Hf2N4NbTi (#31)
functional: PET-OMAD-S (machine-learned potential)
shear modulus (Hill average): 141.8 GPa
Young's modulus (Hill average): 359.6 GPa
Poisson's ratio (Hill average): 0.267
longitudinal speed of sound in a polycrystal: 6.431 km/s
transverse speed of sound in a polycrystal: 3.624 km/s
elastic Debye temperature: 545.7 K

ordered Sn0.4Si0.6 (#44), +0.5% isotropic strain within the (100) plane
functional: DFT (PBEsol)
lattice constant a: 4.108 Å
lattice constant b: 20.88 Å
lattice constant c: 5.929 Å
density: 4.201 g/cm³
mean distance to the nearest neighbour: 2.460 Å
shortest distance from Si to its first shell of neighbours: 2.353 Å

PdZn3 (P-6m2), on the lattice of PdAg3
functional: r²SCAN+rVV10
remark: doubtful
density of states within about 0.2 eV of the Fermi level: 0.386 states/eV per atom
mean Fermi velocity: 7.033 10⁵ m/s

ordered GaSe0.5S0.5 (#164)
functional: PET-MAD-S 1.6+D3(BJ) (machine-learned potential)
bulk modulus: 37 GPa

Cr2FeS2Se2 (#12)
functional: DFT (PBE)
lattice constant a: 12.66 Å
lattice constant b: 3.492 Å
lattice constant c: 6.188 Å
density: 5.207 g/cm³
mean distance to the nearest neighbour: 2.437 Å
β of the conventional cell: 117.1 °

B2CuLiSi2 (#164)
functional: TPSS
remark: doubtful: it includes the strain energy of another functional's geometry
formation energy: 0.14 eV per atom

BiFeLa2O6 (#148), uniaxial strain ε = +0.8% along [1-100]
functional: DFT (r2SCAN)
largest spin moment on one atom: 4.089 μB
energy relative to the unstrained cell: 0.381 meV/atom
uniaxial stress, positive in tension: 1.140 GPa

KAlHf2O6 (Amm2)
functional: SevenNet-0 (machine-learned potential)
remark: without LO-TO splitting
highest zone-center phonon: 901 cm⁻¹

SnSi5N8 (R-3m)
functional: PET-OMat-S (machine-learned potential)
volume: 9.3 Å³ per atom

AlB2-type B2Nb (#191)
functional: DFT (r2SCAN)
remark: without LO-TO splitting
highest zone-center phonon: 800 cm⁻¹

AgLiCl2 (R-3m), +0.5% uniaxial strain along [0001]
functional: PBE+D3
energy relative to the unstrained cell: 0.060 meV/atom
uniaxial stress, positive in tension: 0.206 GPa

MgO6Sn2Zn (#146), +2.4% isotropic strain within the (0001) plane
functional: DFT (PBEsol)
lattice constant a: 5.420 Å
lattice constant c: 13.83 Å
density: 5.990 g/cm³
mean distance to the nearest neighbour: 2.062 Å
shortest distance from Mg to its first shell of neighbours: 2.085 Å
longest distance from Mg to its first shell of neighbours: 2.217 Å